| Crystal | Symmetry | Case | Method | Nearest I–C separation [Å] | off-center displacement of I from the vacancy at the nearest ideal Ti site [Å] |
|---|---|---|---|---|---|
| cubic CTi | Fm3̄m | one I atom captured by the Ti monovacancy, I coordinated by 6 C | r2SCAN | 2.21 | 0.00 |